DFT results

## amorphous InGaZnO₄ with a low mass density of 4.75 g cm⁻³, In atom (bonded to 5 O; 3.20 Å from the defect) at interstitial H (charge +1; as a hydroxyl; nearest metals Ga at 2.4 Å, Ga at 2.6 Å, Zn at 2.7 Å, Zn at 2.9 Å and In at 3.2 Å)
DFT-r2SCAN results
remark: such values missed their lab check, which had only other elements; a learned potential made the glass
¹¹⁵In quadrupolar coupling constant C_Q: 125 MHz
electric field gradient asymmetry parameter: 0.70

## amorphous SiO₂ with 4.1 OH per 100 Å² of surface, reaction Ru(tmm)(CO)3 → Ru(tmm)(CO)2* + CO (Ru(tmm)(CO)3 = tricarbonyl(trimethylenemethane)ruthenium) at a full inhibitor layer of pivalic acid (bound by tBuCOOH + OH* → C5H9O2* + H2O; 2.8 per nm²), surface cell area 1.45 nm², p = 10 Pa
transition-state theory on r²SCAN+rVV10 results
remark: not checked against measurements; one patch of a glass that a learned potential made; the slab has a lower form; with estimated vibrations
log₁₀ of the net reaction rate per surface site (s⁻¹) at 150 °C, side reactions ignored: -25.7
log₁₀ of the net reaction rate per surface site (s⁻¹) at 250 °C, side reactions ignored: -21.1
log₁₀ of the net reaction rate per surface site (s⁻¹) at 350 °C, side reactions ignored: -18.0